Simulation summary

## ordered Zr0.5Ti0.5Se2 [#10], Sc_Zr center, on 1 of 4 sublattice sites
LDA results
density of states within about 0.4 eV of the Fermi energy: 0.227 states/eV per atom

## Ni3CuSr2Sb4 [#21], Ag_Ni center (5-fold site), on 1 of 9 sublattice sites
r2SCAN results
density of states within about 0.4 eV of the Fermi energy: 0.458 states/eV per atom

## Al3V12Ge [#47], Zn_Al center (site 2 of 2), on 1 of 6 sublattice sites
PBEsol results
density of states within about 0.4 eV of the Fermi energy: 1.351 states/eV per atom

## Rh6NbHf [#123], neutral V_Rh center (site 2 of 2), supercell of 32 atoms
PBEsol results
density of states within about 0.4 eV of the Fermi energy: 0.818 states/eV per atom

## AuYLaSi3 [#69], neutral V_Y center, supercell of 24 atoms
PBEsol results
density of states within about 0.4 eV of the Fermi energy: 0.374 states/eV per atom

## Mg2NbIn [P4/mmm], neutral Mg-on-In antisite, 32-atom cell
HSE06 results
density of states within about 0.4 eV of the Fermi energy: 0.310 states/eV per atom

## CdPd5P [#123]
TM results
density of states within about 0.4 eV of the Fermi energy: 0.430 states/eV per atom

## Ni3PtRu3Ge4 [#156], neutral O_i center, supercell of 33 atoms
HSE12s results
density of states within about 0.4 eV of the Fermi energy: 0.409 states/eV per atom